[ωB97M-V//ωB97X-D3(BJ)] gaseous Ni(CO), name: carbonylnickel (remark: not checked against measurements; unsure, as CCSD(T) disagrees; the double hybrid and the other functionals disagree): IP_vert = 7.50 eV
[ωB97M-V//ωB97X-D3(BJ)] gaseous HfCpMe3, name: (cyclopentadienyl)trimethylhafnium (remark: not checked against measurements): IP_vert = 9.05 eV, adiabatic IP = 8.40 eV
[B2GP-PLYP-D3(BJ)//ωB97X-D3(BJ)] gaseous MoCl2(CO), name: carbonyldichloromolybdenum (remark: not checked against measurements; a ground state's spin is unsure): IP_vert = 8.61 eV, adiabatic IP = 8.08 eV, electron affinity (adiabatic) = 2.47 eV
[PBE0-D3(BJ)//ωB97X-D3(BJ)] gaseous Ni(CO)2(NCMe), name: (acetonitrile)dicarbonylnickel (remark: not checked against measurements; the double hybrid and the other functionals disagree): IP_vert = 6.88 eV, adiabatic IP = 6.42 eV
[B2GP-PLYP-D3(BJ)//ωB97X-D3(BJ)] gaseous CoO(OH), name: hydroxooxocobalt (remark: not checked against measurements; the double hybrid and the other functionals disagree): IP_vert = 11.58 eV
[r²SCAN-D4//ωB97X-D3(BJ)] gaseous Nb(NMe2), name: (dimethylamido)niobium (remark: not checked against measurements): IP_vert = 6.35 eV, adiabatic IP = 6.11 eV, vertical electron affinity = 0.31 eV, electron affinity (adiabatic) = 0.34 eV, negative-ion vertical detachment energy = 0.34 eV
[PBE0-D3(BJ)//ωB97X-D3(BJ)] gaseous Se(iPr)2, name: diisopropylselenium: IP_vert = 7.82 eV
[B2GP-PLYP-D3(BJ)//ωB97X-D3(BJ)] gaseous AlH2Ph, name: dihydrido(phenyl)aluminium (remark: not checked against measurements): IP_vert = 9.28 eV, adiabatic IP = 8.97 eV, vertical electron affinity = 0.12 eV, electron affinity (adiabatic) = 0.35 eV, negative-ion vertical detachment energy = 0.97 eV
[r²SCAN-D4//ωB97X-D3(BJ)] gaseous CdMe, name: methylcadmium (remark: not checked against measurements): IP_vert = 7.20 eV, adiabatic IP = 7.15 eV, vertical electron affinity = 0.75 eV, electron affinity (adiabatic) = 0.85 eV, negative-ion vertical detachment energy = 0.88 eV
[r²SCAN-D4//ωB97X-D3(BJ)] gaseous Si(OH)(OMe)2, name: hydroxodimethoxosilicon (remark: not checked against measurements): IP_vert = 7.78 eV, adiabatic IP = 6.41 eV, vertical electron affinity = 0.40 eV, electron affinity (adiabatic) = 1.20 eV, negative-ion vertical detachment energy = 2.18 eV
[CCSD(T)//ωB97X-D3(BJ)] gaseous RhOBr2, name: dibromooxorhodium (remark: not checked against measurements): IP_vert = 9.93 eV, adiabatic IP = 9.90 eV, vertical electron affinity = 2.88 eV, electron affinity (adiabatic) = 3.47 eV, negative-ion vertical detachment energy = 3.97 eV
[PBE0-D3(BJ)//ωB97X-D3(BJ)] gaseous WOBr2, name: dibromooxotungsten (remark: not checked against measurements; a ground state's spin is unsure): IP_vert = 8.73 eV, adiabatic IP = 8.49 eV, vertical electron affinity = 1.83 eV, electron affinity (adiabatic) = 1.88 eV
[CCSD(T)//ωB97X-D3(BJ)] gaseous RuOBr2, name: dibromooxoruthenium (remark: not checked against measurements; a ground state's spin is unsure; spin-contaminated): IP_vert = 9.37 eV, adiabatic IP = 9.36 eV, vertical electron affinity = 2.68 eV, electron affinity (adiabatic) = 3.03 eV
[B2GP-PLYP-D3(BJ)//ωB97X-D3(BJ)] gaseous GeH3(NHMe), name: (methylamino)germane (remark: not checked against measurements): IP_vert = 8.92 eV, adiabatic IP = 8.23 eV
[CCSD(T)//ωB97X-D3(BJ)] gaseous (COF)2, name: oxalyl fluoride: IP_vert = 12.58 eV, adiabatic IP = 12.14 eV, electron affinity (adiabatic) = 1.34 eV
[B2GP-PLYP-D3(BJ)//ωB97X-D3(BJ)] gaseous HfCl(NH2), name: amidochlorohafnium (remark: not checked against measurements; the spin-orbit correction may lower a closed shell slightly too much): IP_vert = 7.24 eV, adiabatic IP = 6.87 eV, vertical electron affinity = 0.55 eV, electron affinity (adiabatic) = 0.69 eV